DFT results

| Formula | Space group | Case | Functional | Remark | Result |
|---|---|---|---|---|---|
| o-HfO<sub>2</sub> | Pca2<sub>1</sub> | oxygen divacancy, most favourable atomic arrangement for each defect charge | DD-r2SCAN | the supercell may bias an open shell's anisotropy; not checked against measurements | minimum principal component of the elastic dipole tensor, charge state +1, Fermi level at the valence band maximum (positive for expansion) -5.2 eV; intermediate principal value of the elastic dipole tensor (positive = expansive) for charge state +1, Fermi level at the VBM -3.6 eV; most positive principal value of the elastic dipole tensor for charge state +1, Fermi level pinned at the VBM (positive for an expansive defect) -2.6 eV |
| 4H-SiC | - | Cl atom occupying a C lattice site, most favourable atomic arrangement for each defect charge | HSE06 hybrid DFT | not checked against measurements | minimum principal component of the elastic dipole tensor, charge state +3, Fermi level at the valence band maximum (positive for expansion) 5.0 eV; intermediate principal value of the elastic dipole tensor (positive = expansive) for charge state +3, Fermi level at the VBM 19.4 eV; most positive principal value of the elastic dipole tensor for charge state +3, Fermi level pinned at the VBM (positive for an expansive defect) 19.4 eV |